Computed values

PBEsol predicts that Cs2SrSn2Se4 [C2/m] has an elastic-constant Debye temperature TD of 149.6 K. HSE03 gives Lu2SnGeO7 [Imma] a calculated Eg of 4.44 eV. CAM-B3LYP gives a Cd substitutional on Mn (Cd_{Mn}) in Sr3MnN3 [Cmcm] (substitution level 1/4) a total spin moment per cell of 3 μB and a highest spin moment of any atom of 1.768 μB. vdW-DF3-opt2 gives an Au substitutional on Cu (Au_{Cu}) in Ba2CuO4 [I4/mmm] (substitution level 1/5) a D(E) averaged from about 0.4 eV below to about 0.4 eV above EF of 0.559 states/eV per atom. r2SCAN gives a Mg2Zn2Se3Te(010) slab [Cm] (4.2 Å thick layer) an electron affinity χ of 2.97 eV. PBEsol gives a (010) surface slab of HfZr3Nb (thickness ≈ 14 Å, indices referred to the ordered cell, Ti substituted for the outermost Zr) a workfunction of 3.93 eV. PBEsol predicts that TaCu [P4/nmm] has a stiffness matrix element C13 of 156.6 GPa, a stiffness matrix element C33 of 243.2 GPa, a stiffness matrix element C44 of 79.56 GPa, a polycrystalline Poisson's ratio ν (Hill average) of 0.395, an isotropic aggregate VP of 4.231 km s⁻¹ and a transverse sound velocity vt of the polycrystalline aggregate of 1.765 km s⁻¹. HISS gives a WRhNi6(100) slab [I4/mmm] (9.1 Å thick layer) (remark: doubtful) a workfunction of 4.39 eV.